- silicon (Si) (P63/mmc), hexagonal-diamond structure, in tension along [10-10], other stresses relaxed: DFT-PBEsol true tensile stress (at 1% tensile strain) 1.64 GPa, true tensile stress (at 2.5% tensile strain) 4.05 GPa, true tensile stress (at 5% tensile strain) 7.83 GPa, true tensile stress (at 7.5% tensile strain) 11.2 GPa, true tensile stress (at 10% tensile strain) 14.1 GPa, true tensile stress (at 12.5% tensile strain) 16.3 GPa
- molybdenum (Mo) (Im-3m), ordered alloy with Ir substituting for 1 of 16 Mo atoms, neutral Mo15Ir supercell, space group Pm-3m, uniaxial tension along [100], transverse stresses relaxed: RPBE true tensile stress (at 1% tensile strain) 3.14 GPa, true tensile stress (at 2.5% tensile strain) 7.50 GPa, true tensile stress (at 5% tensile strain) 13.7 GPa, true tensile stress (at 7.5% tensile strain) 18.2 GPa, true tensile stress (at 10% tensile strain) 20.9 GPa, true tensile stress (at 11.2% tensile strain) 21.4 GPa
- Ni2Si (Pnma), Co2Si-type structure, axes b < a < c, in tension along [001], other stresses relaxed: RPBE true tensile stress (at 1% tensile strain) 1.97 GPa, true tensile stress (at 2.5% tensile strain) 4.56 GPa, true tensile stress (at 5% tensile strain) 7.76 GPa, true tensile stress (at 7.5% tensile strain) 9.59 GPa, true tensile stress (at 10% tensile strain) 10.6 GPa, true tensile stress (at 10.6% tensile strain) 10.7 GPa
- nickel monoaluminide (NiAl) (Pm-3m), uniaxial deformation normal to the (110) planes, Poisson effect suppressed: DFT-r2SCAN true tensile stress (at 1.2% tensile strain) 3.75 GPa, true tensile stress (at 3% tensile strain) 8.82 GPa, true tensile stress (at 6% tensile strain) 15.9 GPa, true tensile stress (at 9% tensile strain) 21.4 GPa
- germanium (Ge) (Fd-3m), ordered alloy with S substituting for 1 of 16 Ge atoms, neutral Ge15S supercell, space group R3m, uniaxial tension along [111], all other stress components relaxed: RPBE true tensile stress (at 15% tensile strain) 7.51 GPa, true tensile stress (at 17.5% tensile strain) 7.69 GPa, true tensile stress (at 18.8% tensile strain) 7.64 GPa, true tensile stress (at 20% tensile strain) 7.48 GPa
- indium phosphide (InP) (F-43m), ordered alloy with Y substituting for 1 of 8 In atoms, neutral In7YP8 supercell, space group F-43m, uniaxial tension along [111], all other stress components relaxed: DFT-r2SCAN true tensile stress (at 1% tensile strain) 0.89 GPa, true tensile stress (at 2.5% tensile strain) 2.25 GPa, true tensile stress (at 5% tensile strain) 4.50 GPa, true tensile stress (at 7.5% tensile strain) 6.63 GPa, true tensile stress (at 10% tensile strain) 8.52 GPa, true tensile stress (at 12.5% tensile strain) 10.0 GPa
- RhSi (P213), B20 structure, in tension along [100], other stresses relaxed: DFT-PBEsol true tensile stress (at 1% tensile strain) 2.20 GPa, true tensile stress (at 2.5% tensile strain) 5.04 GPa, true tensile stress (at 5% tensile strain) 8.08 GPa, true tensile stress (at 6.2% tensile strain) 8.56 GPa, true tensile stress (at 7.5% tensile strain) 8.39 GPa
- indium(III) oxide (In2O3) (Ia-3), bixbyite structure, uniaxial tension along [111], other stresses relaxed: RPBE true tensile stress (at 1% tensile strain) 1.36 GPa, true tensile stress (at 2.5% tensile strain) 3.30 GPa, true tensile stress (at 5% tensile strain) 6.12 GPa, true tensile stress (at 7.5% tensile strain) 8.34 GPa, true tensile stress (at 8.8% tensile strain) 9.12 GPa, true tensile stress (at 10% tensile strain) 9.76 GPa
- WC (P-6m2), WC-type structure, under a constant hydrostatic pressure of 8 GPa, in tension along [0001], other stresses relaxed, stress and strain counted from the hydrostatic state: RPBE (remark: past the first instability in r2SCAN) true tensile stress (at 15% tensile strain) 90.4 GPa, true tensile stress (at 17.5% tensile strain) 97.9 GPa, true tensile stress (at 20% tensile strain) 102.9 GPa, true tensile stress (at 22.5% tensile strain) 105.8 GPa, true tensile stress (at 25% tensile strain) 107.4 GPa, true tensile stress (at 27.5% tensile strain) 108.2 GPa
- Si2N2O (Cmc21), sinoite structure, axes c < b < a, in tension along [001], other stresses relaxed: DFT-r2SCAN true tensile stress (at 1% tensile strain) 3.33 GPa, true tensile stress (at 2.5% tensile strain) 8.29 GPa, true tensile stress (at 5% tensile strain) 16.4 GPa, true tensile stress (at 7.5% tensile strain) 24.2 GPa, true tensile stress (at 10% tensile strain) 31.5 GPa, true tensile stress (at 12.5% tensile strain) 38.0 GPa
- ZrN (Fm-3m), in tension along [111], other stresses relaxed: DFT-r2SCAN (remark: past the first instability in r2SCAN) true tensile stress (at 50% tensile strain) 89.5 GPa
- antimony(III) telluride (Sb2Te3) (R-3m), tetradymite structure, tensile strain along [2-1-10], remaining stress components zero: r2SCAN+rVV10 (remark: past the first instability in r2SCAN+rVV10) true tensile stress (at 20% tensile strain) 6.68 GPa, true tensile stress (at 22.5% tensile strain) 7.41 GPa, true tensile stress (at 24.2% tensile strain) 7.58 GPa, true tensile stress (at 25% tensile strain) 7.54 GPa, true tensile stress (at 25.6% tensile strain) 7.49 GPa, true tensile stress (at 26.2% tensile strain) 7.28 GPa
- ZnO (P63mc), wurtzite structure, under a constant hydrostatic pressure of 8 GPa, in tension along [2-1-10], other stresses relaxed, stress and strain counted from the hydrostatic state: DFT-PBEsol true tensile stress (at 17.5% tensile strain) -9.94 GPa
- TiN (Fm-3m), ordered alloy with F on 1 of 8 N sites, neutral Ti8N7F cell of symmetry Fm-3m, in tension along [100], other stresses relaxed: RPBE true tensile stress (at 15% tensile strain) 21.0 GPa, true tensile stress (at 17.5% tensile strain) 20.7 GPa
- SiC (F-43m), in tension along [211], other stresses relaxed: RPBE true tensile stress (at 1% tensile strain) 4.37 GPa, true tensile stress (at 2.5% tensile strain) 10.7 GPa, true tensile stress (at 5% tensile strain) 20.4 GPa, true tensile stress (at 7.5% tensile strain) 29.1 GPa, true tensile stress (at 10% tensile strain) 36.3 GPa, true tensile stress (at 12.5% tensile strain) 41.8 GPa
- gallium antimonide (GaSb) (F-43m), uniaxial deformation normal to the (100) planes, Poisson effect suppressed: DFT-PBEsol true tensile stress (at 1.2% tensile strain) 0.96 GPa, true tensile stress (at 3% tensile strain) 2.33 GPa, true tensile stress (at 6% tensile strain) 4.44 GPa, true tensile stress (at 9% tensile strain) 6.31 GPa, true tensile stress (at 12% tensile strain) 7.92 GPa, true tensile stress (at 15% tensile strain) 9.32 GPa